Compound  Space group  Method  Remark  Formation energy per atom [eV/atom]  measured
ReB3  R-3m  HSE06  doubtful: it includes the strain energy of another functional's geometry  -0.11  -
Ba2 Bi1 Ca2 S1 Sb1  I4mm  PBEsol  -  -1.38  -
Ba2TlNbO6  I4/m  MACE-MPA-0+D3(BJ) (machine-learned potential)  -  -2.53  -
Hf1 Se6 Ta1 Zr1  Cm  HSE06+D3(BJ)  -  -1.29  -
Al1 Mg6 Sn1  P4/mmm  HSE06  -  -0.07  -
Cd1 Hg3 S1 Te3  Pmm2  HSE06  doubtful: it includes the strain energy of another functional's geometry  -0.34  -
In4 S3 Se2 Te1  Cm  SevenNet-l3i5 (machine-learned potential)  doubtful: it includes the strain energy of another functional's geometry  -0.45  -
Bi2 Ga1 Hf4 Zr2  Amm2  PBEsol  -  -0.41  -
As1 Au1 Pd1 Sb1 Sr1  P4/nmm  HSE06  doubtful: it includes the strain energy of another functional's geometry  -0.73  -
Ba2 Ir1 O4  P2/m  vdW-DF-cx  doubtful: it includes the strain energy of another functional's geometry  -1.95  -
HfTiZr2Se2Te6  P1  rVV10  -  -0.88  -
Ba1 Cd1 Pt1  P4/nmm  PBEsol  -  -0.55  -
Ge3 S3 Sc2 Te3  R3m  r²SCAN+rVV10  -  -0.79  -
C1 Hf1 N3 Ti3  P4/mmm  rVV10  -  -1.53  -
Co1 Ru5 W2  Amm2  HSE06  -  0.01  -
Au1 In4 Ni2  R-3m  SevenNet-l3i5 (machine-learned potential)  -  -0.14  -
Co5 Mo3  P4/mmm  MS-B86bl  not the ground state  0.06  -
rutile-type IrO2  -  r²SCAN+rVV10  doubtful: it includes the strain energy of another functional's geometry  -0.99  formation enthalpy -58 kcal/mol (298 K)
Mo1 Rh1  Amm2  PBEsol  -  -0.10  -
CoCuSb  F-43m  optPBE-vdW  -  0.30  -
Co4 Hf5 Mo1  P4/mmm  SevenNet-l3i5 (machine-learned potential)  -  -0.37  -
CsRbAuBr4  Pmmm  PBEsol  -  -1.21  -
O3 Ru1 Sr1  P21/m  PBEsol  -  -1.84  -
MgTiN2  I-42d  PBEsol  -  -1.33  -
Cl6 Na1 Sb1 Sr1  P312  BLYP  -  -1.90  -
Ga1 W1  I41/amd  MACE-MPA-0 (machine-learned potential)  -  0.32  -
Cs4 Nb1 O12 Ta3  Im-3m  SevenNet-0 (machine-learned potential)  -  -2.37  -
PdTlSe  C2/m  r2SCAN  -  -0.40  -
ScMnGa  P4/nmm  SevenNet-l3i5 (machine-learned potential)  -  -0.35  -
Ba1 Pd1 Sb1  P63/mmc  r²SCAN+SOC  -  -1.03  -
Co4 Ir4 Rh1 Ta3  P2/m  r²SCAN+rVV10  doubtful: it includes the strain energy of another functional's geometry  -0.43  -
Cu2 Na2 P1 Rb2 Sb1  Pm  PBEsol  -  -0.28  -